According to MACE-MPA-0 (machine-learned potential), Fe3Pt5CoNi in Pm has a bulk modulus of 212 GPa. According to PET-OMAD-S (machine-learned potential), YNb2Ru3 in P4/mmm has a bulk modulus of 163 GPa. According to r2SCAN, Ag7CuAu in Cm, monoclinic has a bulk modulus of 111 GPa. According to PET-OMAD-S (machine-learned potential), Y2Pt2In3 in C2/m, monoclinic has a bulk modulus of 93 GPa. At the MACE-MPA-0 (machine-learned potential) level, HfZrO in P2/m, monoclinic shows a bulk modulus of 187 GPa. At the r2SCAN level, Ti4CoIr3As4 in P-43m shows a bulk modulus of 182 GPa. At the r2SCAN level, NbB4 in C2/m shows a bulk modulus of 250 GPa. According to PBEsol, IrRhZnAl in P-43m, cubic has a bulk modulus of 225 GPa. According to PET-OMat-S (machine-learned potential), MgNi5AsP in C2/c, monoclinic has a bulk modulus of 140 GPa. At the PET-MAD-S 1.6 (machine-learned potential) level, MgHg2Se2S in P1 shows a bulk modulus of 49 GPa. According to PET-OMAD-S (machine-learned potential), Ca2Nb4Ir3Pt in Amm2, orthorhombic has a bulk modulus of 147 GPa. According to PET-OMat-S (machine-learned potential), CaPdBi in F-43m, cubic has a bulk modulus of 55 GPa. According to PET-OMat-S+D3(BJ) (machine-learned potential), InAlS3 in Cmc21, orthorhombic has a bulk modulus of 40 GPa. At the PET-MAD-S 1.6 (machine-learned potential) level, HfZrSn2S8 in I-4m2, tetragonal (remark: doubtful: the cell is unstable against strain in DFT) shows a bulk modulus of 84 GPa. At the rVV10 level, HfZrNb2Se6Te2 in Pm shows a bulk modulus of 38 GPa. According to PBEsol, CoCu5Sn6 in R-3, rhombohedral has a bulk modulus of 100 GPa.